* RuGa on H-terminated diamond(110): r²SCAN interfacial energy 0.27 J/m2
* indium phosphide (001)/calcium interface: r²SCAN interfacial energy -2.88 J/m2
* gallium antimonide (110)/VPt2 interface: r²SCAN interfacial energy 0.50 J/m2
* cadmium selenide (0001)/Nb5Sb4 interface: r²SCAN interfacial energy 0.52 J/m2
* c-BN (001)/ZrGa interface: r²SCAN interfacial energy 3.51 J/m2
* β-Ga2O3 (001)/Ni4B3 interface: r²SCAN interfacial energy 1.53 J/m2
* silicon (110)/vanadium disilicide interface, with Al segregation: r²SCAN interfacial energy 1.53 J/m2
* boron phosphide (001)/palladium diarsenide interface: r²SCAN interfacial energy 0.84 J/m2
* silicon (110)/Zr2Ni interface: r²SCAN interfacial energy -1.14 J/m2
* C49-TiSi2 on Si(110), with segregated Cl: r²SCAN interfacial energy 0.93 J/m2
* boron arsenide (001)/holmium interface: r²SCAN interfacial energy -1.71 J/m2
* silicon (001)/cobalt arsenide interface: r²SCAN interfacial energy 0.98 J/m2
* O-terminated diamond (001)/RhBi2 interface: r²SCAN interfacial energy -1.09 J/m2
* AlGaAs2 (110)/hafnium disilicide interface: r²SCAN interfacial energy 0.92 J/m2
* silicon (111)/palladium monosilicide interface, with Li segregation: r²SCAN interfacial energy 0.52 J/m2
* InGaAs2 (001)/YAg interface: r²SCAN interfacial energy -1.57 J/m2